Calculated properties

a regular O atom (as a self-trapping site) near the interface of SiO2 on the polar faces of 4H-SiC (model 3), 1.0 Å into the amorphous SiO2 from interface 1, the Si face, (0001), of 4H-SiC against SiO2, at a site bonded to 2 Si, Fermi level at the VBM of 4H-SiC by DFT-HSE06 (remark: one site in one model; not checked against measurements) → E<sub>f</sub>(q = 0) relative to the neutral as-built site 0.00 eV
regular Si atom (as a self-trapping site) near the interface of HfO2/SiO2 on Si(001) (model 2), 2.3 Å into the amorphous SiO2 from interface 3, the second interface of SiO2 with HfO2, at a site bonded to 4 O, Fermi level at the VBM of Si by HISS (remark: one site in one model; not checked against measurements) → E<sub>f</sub>(q = 0) relative to the neutral as-built site 0.00 eV
regular Hf atom (as a self-trapping site) near the interface of amorphous HfO2 on amorphous In3GaZn2O8, 2.4 Å into the amorphous HfO2 from interface 1, at a site bonded to 6 O, Fermi level at the VBM of amorphous In3GaZn2O8 by HISS (remark: one site in one model; includes a wider rearrangement of the stack; not converged with the cell's size; not checked against measurements) → E<sub>f</sub>(q = +2) relative to the neutral as-built site -1.83 eV
regular Si atom (as a self-trapping site) near the interface of Si4O5N2 on Si(001), 1.8 Å into the amorphous Si4O5N2 from interface 1, at a site bonded to 4 N, Fermi level at the VBM of Si by HISS (remark: one site in one model; not checked against measurements) → E<sub>f</sub>(q = 0) relative to the neutral as-built site 0.00 eV
regular Si atom (as a self-trapping site) near the interface of amorphous SiO2 on amorphous InGaZnO4 (model 2), 6.1 Å into the amorphous SiO2 from interface 2, at a site bonded to 4 O, Fermi level at the VBM of amorphous InGaZnO4 by HISS (remark: one site in one model; not checked against measurements) → E<sub>f</sub>(q = 0) relative to the neutral as-built site 0.00 eV